| Formula | Symmetry | System | Theory | Remark | Result |
|---|---|---|---|---|---|
| Ca2MgPd4Al3 | P-4m2 | - | MACE-MPA-0 (machine-learned potential) | - | single-crystal elastic constant C44 23.29 GPa; Hill-averaged Poisson ratio 0.370; longitudinal sound speed in the polycrystalline material 4.325 km/s; transverse sound velocity v_t of the polycrystalline aggregate 1.963 km/s; Debye temperature from elastic constants 244.0 K |
| LiIn2AsS2 | I-4m2 | - | mBEEF | - | m_e* 0.16 mₑ |
| Hg3Zn4Te7 | R3m | R3m-ordered, unlike-pair fraction 29% | PET-OMat-S (machine-learned potential) | - | energy per atom referenced to the R3m-ordered phase with 43% unlike pairs -0.020 meV atom⁻¹ |
| V3NbHf2N6 | P3m1 | on the lattice of Cr3NbHf2N6 | PBEsol | - | density of states N(E) averaged over approximately E_F ± 0.4 eV 0.612 states/eV per atom |
| CoIn2 | Fddd | at p = 2.5 GPa | r2SCAN | - | longest Co–X distance (X = first-shell neighbor) 2.729 Å; relative volume variation -2.386 % |
| Ni8AuPdSn2 | P3m1 | - | WC | - | density of states N(E) averaged over approximately E_F ± 0.4 eV 1.222 states/eV per atom |
| LaMn2GeSi | I4mm | (001) biaxial strain, ε_∥ = +1.5%, ε_⊥ = 0 | WC | - | density of states N(E) averaged over approximately E_F ± 0.2 eV 0.646 states/eV per atom; spin polarisation of the electronic states near the Fermi level -17.16 %; highest spin moment of any atom 1.883 Bohr magnetons; MAE per atom (> 0 for easy axis) 0.381 meV atom⁻¹; K_u 3.497 MJ/m³; orbital part of the moment on the most strongly magnetic element 0.045 Bohr magnetons |
| Zn3MgO | Pm-3m | - | HSEsol+SOC | - | lowest zone-center optical phonon frequency (negative if imaginary) -179.1 cm^-1 |
| Nb5Ta | P-62m | - | WC | - | calculated energy band gap 0.00 eV |
| NiSbSe4 | C2/m | - | HSE06 | - | density of states N(E) averaged over approximately E_F ± 0.2 eV 0.460 states/eV per atom |
| TaPt6Pb | Amm2 | +1% biaxial strain in the (100) plane | EAM (force field) | doubtful: it relaxed to a cell whose proportions differ from the given one's by over 8% | cell volume per atom 17.9 Å^3/atom |
| CoReAs2 | P6_3/mmc | - | PBEsol | - | B_0 199 GPa |